Simulation summary

Y2ScInN4 (R3m) by r2SCAN → lattice constant a 3.372 Å, lattice constant c 32.51 Å, density 6.123 g/cm³, mean distance to the nearest neighbour 2.352 Å
wurtzite MgSe (P63mc) by G0W0+BSE → refractive index at 589 nm with excitons 2.213 [observed: MgSe (phase not stated): refractive index = 2.44 (at 589 nm)]
As2Ba3Br3PSr3 (Cm) by HSE06 → calculated smallest direct gap 2.116 eV
In4N3P (Cm) by PBEsol (remark: without LO-TO splitting) → highest zone-center phonon 508 cm-1
SSc4Se3Te2 (C2), +2% biaxial (010) strain at constant perpendicular cell length by HSE03+SOC → calculated smallest direct gap 1.688 eV, energy relative to the unstrained cell 8.990 meV/atom, mean in-plane stress, positive in tension 2.592 GPa
Cs2GeP2 (Ibam) by PBEsol → hole mass (harmonic mean over directions) 0.848 m_e, shear modulus (Hill average) 8.40 GPa, Young's modulus (Hill average) 22.02 GPa, Poisson's ratio (Hill average) 0.310, longitudinal speed of sound in a polycrystal 2.763 km/s
BaHIO (P63mc) by r2SCAN → static dielectric constant 7.0
Mg2S2Te3Zn3 (R3m) by HSE06 → formation energy -0.88 eV/atom